{"compound": "dissociation step *CHCO → *CH + *CO on the (111) facet of Ni", "method": "rev-vdW-DF2", "remark": "this method missed its lab check", "activation barrier from the adsorbed reactant [eV]": 0.31}
{"compound": "loss of one Br atom from adsorbed Al(CH3)3Br to the surface, forming Al(CH3)3* and Br*, on Al-terminated Al3Ta(110)", "method": "r²SCAN+rVV10//rev-vdW-DF2", "remark": "the same calculation in rev-vdW-DF2 missed its lab check; only an estimate, as no saddle converged", "activation barrier from the adsorbed reactant [eV]": 0.33}
{"compound": "the reaction Mo(NH2)Cl5* → Mo(HCl)(NH)Cl4* on Mo/N-terminated β-Mo2N(001)", "method": "RPBE//rev-vdW-DF2", "remark": "only an estimate, as no saddle converged; further bonds break past the saddle", "activation barrier from the adsorbed reactant [eV]": 1.83}
{"compound": "reaction Ru(PhEt)(chd)* → Ru(cyclo[C(CHCH3)CHCHCHCHCH])(chd)* + H* on Ru(0001) precovered with 3.8 NH per nm²", "system": "1.59 nm² cell, PhEt: ethylbenzene, chd: 1,3-cyclohexadiene", "method": "r²SCAN+rVV10//rev-vdW-DF2", "remark": "the same calculation in rev-vdW-DF2 missed its lab check on clean surfaces' barriers", "activation barrier from the adsorbed reactant [eV]": 0.43, "energy of the transition state less that on the clean surface, both relative to the gas [eV]": 0.80}